Computed values

When Cd3PBrI2 (Pm, no. 6) is calculated with optB86b-vdW, the calculated smallest valence-to-conduction band gap at the same k-point is 1.217 eV. We ran hybrid DFT (HSE06) on Ni3Nb (Pmmn, no. 59) (+0.8% biaxial strain in the (010) plane) and found that its calculated band gap is 0.0 eV. When ZnPb3Se3Te (R3m, no. 160) is calculated with MACE-MPA-0 (machine-learned potential), the ΔEf is -0.4 eV/atom. When Pb4S2SeTe (P4mm, no. 99) is calculated with DFT-LDA, the ΔEf is -0.5 eV/atom. When Cu2ScInS3Te (P1) is calculated with HISS, the V/N is 23 Å³/atom. When TiZnCu2S2Se2 (Fmm2, no. 42) is calculated with hybrid DFT (HSE06), the V/N is 21 Å³/atom. We ran HSE12s on AlV3Nb2 (R-3m, no. 166) (-1.2% biaxial strain in the (11-20) plane) and found that its V/N is 15 Å³/atom. When AlAuNi2 (P4/mmm, no. 123) is calculated with DFT (r2SCAN), the lowest Γ-point phonon frequency excluding acoustic modes (imaginary reported as negative) is 124.6 cm⁻¹. We ran PET-OMAD-S (machine-learned potential) on WCdN2 (P63/mmc, no. 194) and found that its modulus of rigidity (Hill average) is 81.57 GPa, its polycrystalline Young's modulus (Hill) is 217.7 GPa, its elastic constant C11 is 463.8 GPa, its elastic constant C12 is 161.6 GPa, its elastic constant C13 is 102.0 GPa and its elastic constant C33 is 350.0 GPa. When TiTa2Mn3 (P4/mmm) is calculated with DFT (r2SCAN), the ρ_calc is 11.52 g/cm^3, the mean nearest-neighbor separation is 2.611 Å, the a is 3.025 Å, the c lattice constant is 9.050 Å and the avg. NN distance at the Ta site (8 neighbors) is 2.620 Å. When CuAuSc (Cmcm, no. 63) is calculated with r2SCAN+rVV10, the ΔEf is -0.6 eV/atom. When CsLiTeBr5Cl (P1) is calculated with PET-OMAD-S (machine-learned potential), the ΔEf is -1.1 eV/atom.